First-principles data

## Pa2N3H (C2/m)
r²SCAN results
energy above the hull (EAH): 0.0 meV atom⁻¹
cohesive energy per atom: 6.65 eV per atom
calculated density: 10.6 g/cm³
formation enthalpy with spin-orbit coupling: -1.767 eV per atom

## Rb2PbW3O12 (R-3m)
r²SCAN results
tungsten electric field gradient (V_zz): -22.0 ×10²¹ V/m²
asymmetry parameter η of the W EFG tensor: 0.39

## Cu1 Ga5 O8 (F-43m, no. 216)
r²SCAN results
interband part of Im ε(ω) at a photon energy of 0.5 eV: 2.8
interband part of Im ε(ω) at a photon energy of 0.75 eV: 0.87
interband part of Im ε(ω) at a photon energy of 1 eV: 0.47
interband part of Im ε(ω) at a photon energy of 1.25 eV: 0.33
interband part of Im ε(ω) at a photon energy of 1.5 eV: 0.27
interband part of Im ε(ω) at a photon energy of 2 eV: 0.17

## Bi2 La4 O9 (P1, no. 1)
r²SCAN results
C11: 97.4 GPa
C12: 28.1 GPa
C13: 36.5 GPa
C22: 115 GPa
C23: 44.4 GPa
C33: 107 GPa

## Cl6 Ra2 Sr1 (Immm, no. 71)
HSE06 results
calculated minimum direct band gap: 6.55 eV
bandgap calculated with spin–orbit coupling (SOC): 6.46 eV
calculated minimum vertical band gap in the presence of SOC: 6.54 eV

## Sc3Ni2Sn4 (C2/m)
r²SCAN results
calculated band-gap energy: 0.00 eV

## Sr4GaAl3 (Pmm2)
r²SCAN results
shortest Ga–Al distance: 2.61 angstrom
distance between nearest aluminum atoms: 2.65 angstrom
shortest Sr–Al distance: 3.37 angstrom
shortest Sr–Ga distance: 3.40 angstrom

## C2H6GaI3Se (P21/c, no. 14)
r2SCAN+rVV10 results
average partial charge on gallium by Bader partitioning: 1.04 e
average partial charge on carbon by Bader partitioning: -0.25 e
average partial charge on hydrogen by Bader partitioning: 0.08 e
average partial charge on selenium by Bader partitioning: 0.23 e
average partial charge on iodine by Bader partitioning: -0.42 e

## La1 Mg1 Y4 (P4/mmm, no. 123)
r²SCAN results
net spin moment: 0.00 Bohr magnetons per atom

## As3 Cu1 Ti2 (P-4m2, no. 115)
r²SCAN results
heat of formation: -0.61 eV per atom

## Al1 B8 Nb2 Ta1 (P6/mmm, no. 191)
r²SCAN results
plasma frequency: 5.75 eV
root mean square (RMS) electron velocity on the Fermi surface: 6.84 ×10⁵ m/s
electrical resistivity times electron MFP: 10.9 ×10⁻¹⁶ Ω m²
minimum plasma frequency: 4.63 eV
highest plasma frequency ω_p in any direction: 6.24 eV
ρ_0λ along the best axis: 9.18 ×10⁻¹⁶ Ω m²

## Co1 Pt1 Sc2 (P4/mmm, no. 123)
r²SCAN results
Re ε_r at 633 nm wavelength: 1.9
optical dielectric constant (imaginary part, 633 nm): 14

## Ag1 Na1 Se3 Te1 (P21/m, no. 11)
r2SCAN+rVV10 results
sodium electric field gradient (V_zz): 0.25 ×10²¹ V/m²
asymmetry parameter η of the Na EFG tensor: 0.95
Na NQCC (absolute value): 0.626 MHz
highest-frequency Na NQR line: 0.357 MHz
silver electric field gradient (V_zz): -3.31 ×10²¹ V/m²
asymmetry parameter η of the Ag EFG tensor: 0.18

## LaCoSiN (P4/nmm)
r²SCAN results
average partial charge on lanthanum by Bader partitioning: 1.78 e
average partial charge on cobalt by Bader partitioning: -0.61 e
average partial charge on silicon by Bader partitioning: 0.87 e
average partial charge on nitrogen by Bader partitioning: -2.04 e

## ScPd5Zn4 (P4/mmm)
r²SCAN results
free-carrier plasma energy without interband screening: 5.49 eV
smallest principal value of unscreened ħω_p: 3.69 eV
lowest-energy plasmon: 11.41 eV
plasmonic quality factor −ε_1/ε_2 at 633 nm: 0.72
α_s (opaque sample): 34 %
light transmittance τ_v of a 10 nm layer: 39 %

## Br2 K8 O3 (C2/m, no. 12)
r2SCAN+rVV10 shifted to the HSE06 gap results
calculated absorption threshold measured from the band-gap energy: 0.19 eV
absorption threshold for vertical transitions at α = 10 μm⁻¹: 3.61 eV
direct contribution to the absorption coefficient at 589 nm: 0.00 per μm
ideal solar cell efficiency for a 0.5 μm thick absorber with direct absorption only: 15.6 %

## C16H7CuN9 (P-1, no. 2)
r2SCAN+rVV10 shifted to the HSE06 gap results
n(589 nm) at 34° from the a axis: 1.62
refractive index n for 589 nm light polarised at 54° to the c axis: 1.95
real part of the refractive index at 589 nm with the electric field 14° off the b axis: 2.02

## Ga1 Mn1 V2 (Immm, no. 71)
r²SCAN results
interband part of Im ε(ω) at a photon energy of 0.5 eV: 33
interband part of Im ε(ω) at a photon energy of 0.75 eV: 19
interband part of Im ε(ω) at a photon energy of 1 eV: 17
interband part of Im ε(ω) at a photon energy of 1.25 eV: 15
interband part of Im ε(ω) at a photon energy of 1.5 eV: 23
interband part of Im ε(ω) at a photon energy of 2 eV: 26

## C5H10N2O6 (P21, no. 4)
r2SCAN+rVV10 results
heat of formation: -0.72 eV per atom

## As5 Sb1 Sc6 (C2/m, no. 12)
r²SCAN results
mean atomic volume: 21.3 Å³/atom

## BaFe2O4 (P6322)
r2SCAN+U results
barium electric field gradient (V_zz): -16.9 ×10²¹ V/m²
asymmetry parameter η of the Ba EFG tensor: 0.00
Ba NQCC (absolute value): 96.6 MHz
highest-frequency Ba NQR line: 48.3 MHz
iron electric field gradient (V_zz): 2.73 ×10²¹ V/m²
asymmetry parameter η of the Fe EFG tensor: 0.00

## Au1 Ni4 Tm1 (F-43m, no. 216)
r²SCAN results
volume-normalized absorption cross section of a small nanosphere in water (400–700 nm): 20 μm²/μm³
volume-normalized absorption cross section of a small nanosphere in water (700–1350 nm): 3.6 μm²/μm³

## Cu5Al2Te7 (C2)
r2SCAN+rVV10 results
copper 3d occupation number per atom: 9.7
E_F-referenced center of mass of the occupied Cu 3d partial DOS: -2.47 eV
aluminum 3p occupation number per atom: 1.8
tellurium 5s occupation number per atom: 1.7
E_F-referenced center of mass of the occupied Te 5s partial DOS: -11.42 eV
tellurium 5p occupation number per atom: 4.5

## Cu1 Mg3 Pd2 (P4/mmm, no. 123)
r²SCAN results
reflectance dip wavelength: 480 nm
R_min at the reflectivity dip: 59 %